compound, symmetry, theory, density of states within about 0.2 eV of the Fermi energy [states/eV per atom], Fermi velocity averaged over the Fermi surface [10⁵ m/s]
HfAg2Au, #139, HSEsol, 0.419, 5.572